Calculated properties

Crystal & Symmetry & expt. & Method & SOC-corrected r2SCAN band gap [eV] \\
\hline
V$_{2}$Rb$_{2}$Cs$_{2}$O$_{7}$ & C2/m, monoclinic & - & r²SCAN with spin–orbit coupling & 3.93 \\
IrSe2F & C2/m & - & r²SCAN with spin–orbit coupling & 0.41 \\
Ir$_{5}$Nb$_{4}$Sb$_{5}$ & I-4, tetragonal & - & r²SCAN with spin–orbit coupling & 0.85 \\
half-Heusler IrNbGe & F-43m, cubic & - & r²SCAN with spin–orbit coupling & 0.82 \\
C$_{4}$H$_{5}$ON$_{2}$I & P-1, triclinic & - & r²SCAN with spin–orbit coupling & 3.67 \\
K2GaAs2 & P21/c & - & r²SCAN with spin–orbit coupling & 1.47 \\
ScZnKS$_{3}$ & Cmcm, orthorhombic & - & r²SCAN with spin–orbit coupling & 2.42 \\
SrRbPSe$_{4}$ & P2$_{1}$/m, monoclinic & - & r²SCAN with spin–orbit coupling & 1.93 \\
CeSr$_{2}$F$_{8}$ & I-42m, tetragonal & - & r²SCAN with spin–orbit coupling & 3.01 \\
spinel Al$_{2}$CdS$_{4}$ & - & Al2CdS4 (tetragonal, I-4): band gap 4.2 eV (approximate) & r²SCAN with spin–orbit coupling & 2.97 \\
SiS$_{2}$ & C2, monoclinic & - & r²SCAN with spin–orbit coupling & 3.05 \\
ScLa$_{3}$Rb$_{4}$Se$_{8}$ & R-3m, rhombohedral & - & r²SCAN with spin–orbit coupling & 2.10 \\
C$_{4}$H$_{14}$Cl$_{2}$N$_{2}$O$_{6}$Zn & C2/c, monoclinic & - & r²SCAN with spin–orbit coupling & 5.08 \\
YCuSnSeS2 & Cmcm & - & r²SCAN with spin–orbit coupling & 1.20 \\
C$_{14}$H$_{18}$O$_{3}$ & P1, triclinic & - & r²SCAN with spin–orbit coupling & 4.44 \\
AuBiO$_{3}$ & Pnma, orthorhombic & - & r²SCAN with spin–orbit coupling & 1.19 \\
GaBiSrO$_{5}$ & C2/c, monoclinic & - & r²SCAN with spin–orbit coupling & 1.65 \\
Bi$_{2}$Ba$_{4}$O & P2$_{1}$/m, monoclinic & - & r²SCAN with spin–orbit coupling & 0.62 \\
C$_{29}$H$_{20}$CoN$_{2}$O$_{3}$P & C2, monoclinic & - & r²SCAN with spin–orbit coupling & 3.60 \\
C15H8BrCl2FO & Pc & - & r²SCAN with spin–orbit coupling & 2.57 \\
RuLi$_{2}$NaH$_{5}$ & Immm, orthorhombic & - & r²SCAN with spin–orbit coupling & 0.97 \\
Ag$_{2}$Se & Cmcm, orthorhombic & Ag2Se (P212121): band gap 0.07 eV (approximate) & r²SCAN with spin–orbit coupling & 0.90 \\
C$_{4}$H$_{9}$NO & P2$_{1}$/c, monoclinic & - & r²SCAN with spin–orbit coupling & 5.37 \\
Tl2Sc2TeS6 & C2/m & - & r²SCAN with spin–orbit coupling & 1.36 \\
C6H4Au2Cl6N2S2 & C2/c & - & r²SCAN with spin–orbit coupling & 1.69 \\
RbTlHfS3 & P21/m & - & r²SCAN with spin–orbit coupling & 1.56 \\
Tl4Bi2S5 & Pnma & - & r²SCAN with spin–orbit coupling & 0.88 \\
Ba3Lu2O6 & I4/mmm & - & r²SCAN with spin–orbit coupling & 2.55 \\
C$_{21}$H$_{15}$BiO$_{6}$ & R3, rhombohedral & - & r²SCAN with spin–orbit coupling & 3.57 \\
IrBiCa$_{2}$O$_{8}$ & Cmmm, orthorhombic & - & r²SCAN with spin–orbit coupling & 0.44 \\
3R delafossite CuYO$_{2}$ & - & CuYO2 (phase not stated): optical gap 3.5 eV & r²SCAN with spin–orbit coupling & 2.89 \\
Cd$_{2}$Na$_{3}$Cl$_{7}$ & Cmc2$_{1}$, orthorhombic & - & r²SCAN with spin–orbit coupling & 3.85 \\